Calculated properties

With PBEsol, we obtain for Na3LaCl6 [R-3] a bulk modulus of 20 GPa. Calculations on HfPtNiZn [I-4m2, #119] with PET-OMat-S (machine-learned potential) yield a bulk modulus of 168 GPa. With PET-OMat-S (machine-learned potential), we obtain for LaLu3Co2Sn5 [Cm, #8] a bulk modulus of 72 GPa. Calculations on Fe5CoPdPt3 [Pmm2, #25] with EAM (force field) yield a bulk modulus of 184 GPa. With PBEsol, we obtain for Ca2GeS4 [Fddd] a bulk modulus of 49 GPa. Calculations on Ni5Pd3Au6Al2 [C2, #5] with EAM (force field) yield a bulk modulus of 144 GPa. Calculations on TiPd7 [I4/mmm, #139] with PBEsol yield a bulk modulus of 203 GPa. With PET-OMat-S (machine-learned potential), we obtain for YS2 (yttrium disulfide) [C2/m, #12] a bulk modulus of 69 GPa. With r2SCAN, we obtain for ordered MgSn0.5Si0.5As2 [I-4, #82] a bulk modulus of 60 GPa. With Stillinger-Weber (force field), we obtain for Cd2Zn3HgS5Te [P1, #1] a bulk modulus of 71 GPa. With PET-OMAD-S (machine-learned potential), we obtain for Ti4RuAg [P4/mmm] a bulk modulus of 131 GPa. With SevenNet-l3i5 (machine-learned potential), we obtain for GaSn2Bi [I-42d] a bulk modulus of 28 GPa.